First-principles data

HSE06 run on RbLiRhF6(11-20) slab (P312), 7.9 Å slab finished: electron affinity = 6.9 eV